Computed values

crystal; symmetry; case; functional; result
Ge8Bi2AsP3; Pm; in the unit cell of Sn8Bi2AsP3; r2SCAN meta-GGA; "average nearest-neighbour interatomic distance 2.512 angstrom; mean first-shell distance at the Ge site 2.906 angstrom"
Pb2BiInS5; Cmc21; on the lattice of Ba2BiInS5; HSE06 hybrid DFT; "average nearest-neighbour interatomic distance 2.621 angstrom; mean distance between the lead site and the 8 closest atoms 3.337 angstrom"
LaTa2Ge2; I4/mmm; +1.5% biaxial strain in the (100) plane, other dimensions held; r2SCAN meta-GGA; "average nearest-neighbour interatomic distance 2.809 angstrom; shortest La–neighbor distance in the first coordination shell 3.230 angstrom; longest La bond length in the first coordination shell 3.230 angstrom"
ZrSn3Se8; P-3m1; under +2.25% shear between [11-20] and [0001]; HSE06+D3; "average nearest-neighbour interatomic distance 2.696 angstrom; shortest Sn–neighbor distance in the first coordination shell 2.683 angstrom; longest Sn bond length in the first coordination shell 2.714 angstrom"
Pt7Ge; Fm-3m; +2% uniaxial deformation along [110], cell otherwise fixed; r2SCAN meta-GGA; "average nearest-neighbour interatomic distance 2.786 angstrom; shortest Ge–neighbor distance in the first coordination shell 2.786 angstrom; longest Ge bond length in the first coordination shell 2.842 angstrom"
CeNi2P2; I4/mmm; +1.6% biaxial strain in the (100) plane, other dimensions held; r2SCAN meta-GGA; "average nearest-neighbour interatomic distance 2.437 angstrom; shortest P–neighbor distance in the first coordination shell 2.282 angstrom; longest P bond length in the first coordination shell 2.427 angstrom"
Zr4VMo5Ir2; Amm2; +2.4% shear strain between [100] and [001]; r2SCAN meta-GGA; "average nearest-neighbour interatomic distance 2.713 angstrom; shortest Zr–neighbor distance in the first coordination shell 2.979 angstrom; longest Zr bond length in the first coordination shell 3.462 angstrom"
Cd3Zn5Se4Te4; R3m; -2.25% uniaxial deformation along [0001], cell otherwise fixed; r2SCAN meta-GGA; "average nearest-neighbour interatomic distance 2.552 angstrom; shortest Te–neighbor distance in the first coordination shell 2.596 angstrom; longest Te bond length in the first coordination shell 2.789 angstrom"
Sn3Ge12Pb; P3m1; +1% uniaxial deformation along [11-20], cell otherwise fixed; r2SCAN meta-GGA; "average nearest-neighbour interatomic distance 2.532 angstrom; shortest Pb–neighbor distance in the first coordination shell 2.659 angstrom; longest Pb bond length in the first coordination shell 2.708 angstrom"
ZnO; P3m1; (0001) biaxial strain, ε_∥ = +3.6%, ε_⊥ = 0; r2SCAN meta-GGA; "average nearest-neighbour interatomic distance 2.020 angstrom; shortest O–neighbor distance in the first coordination shell 2.013 angstrom; longest O bond length in the first coordination shell 2.028 angstrom"
Hf3PtS4Te4; R3m; in the unit cell of Re3PtS4Te4; r2SCAN meta-GGA; "average nearest-neighbour interatomic distance 2.540 angstrom; mean distance between the hafnium site and the 3 closest atoms 2.451 angstrom"
C18H14N2S4; P21/c; (100) biaxial strain, ε_∥ = +1%, ε_⊥ = 0; r²SCAN+D3(BJ); "average nearest-neighbour interatomic distance 1.250 angstrom; shortest S–neighbor distance in the first coordination shell 1.720 angstrom; longest S bond length in the first coordination shell 1.743 angstrom"
Ru5Co2Ni5; C2/m; on the lattice of Fe5Co2Ni5; DFT (PBEsol); "average nearest-neighbour interatomic distance 2.424 angstrom; mean distance between the ruthenium site and the 12 closest atoms 2.483 angstrom"
UOsGa5; P4/mmm; (100) biaxial strain, ε_∥ = +3%, ε_⊥ = 0; DFT (PBEsol); "average nearest-neighbour interatomic distance 2.689 angstrom; shortest Ga–neighbor distance in the first coordination shell 2.551 angstrom; longest Ga bond length in the first coordination shell 3.105 angstrom"
Ruddlesden-Popper Ba2ZrO4; -; under +1.5% shear between [001] and [100]; HSE06 hybrid DFT; "average nearest-neighbour interatomic distance 2.249 angstrom; longest Ba bond length in the first coordination shell 2.976 angstrom"
InGaPSb; R3m; on the lattice of InAlPSb; r2SCAN meta-GGA; "average nearest-neighbour interatomic distance 2.556 angstrom; mean distance between the gallium site and the 4 closest atoms 2.525 angstrom"